At the r²SCAN level, Ta3W2Ru (space group P3m1) shows a room-temperature resistivity of 9 micro-ohm cm.
According to r²SCAN, ZrPdGe (space group No. 186) (remark: doubtful) has a room-temperature resistivity of 64 micro-ohm cm.
According to GGA-PBEsol, TaIrGe (space group No. 187) has a room-temperature resistivity of 20 micro-ohm cm.
According to GGA-PBEsol, ZnZrRuRh (space group No. 216) has a room-temperature resistivity of 17 micro-ohm cm.